Calculated properties

At the HSE06 level, an O vacancy near the interface of orthorhombic Hf0.5Zr0.5O2(100) on amorphous SiO2 (0.4 Å into the orthorhombic Hf0.5Zr0.5O2 from interface 2, at a site bonded to 1 Hf + 1 Zr) (remark: one site in one model; this method missed its lab check) shows a (+2/0) charge transition level above the VBM of orthorhombic Hf0.5Zr0.5O2 of 4.59 eV, a transition level below conduction band of orthorhombic Hf0.5Zr0.5O2 (+2/0) of 0.97 eV, a defect level (+2/0) above E_V of a-SiO2 of 5.04 eV and a depth of the (+2/0) defect level below the conduction band edge of amorphous SiO2 of 2.43 eV.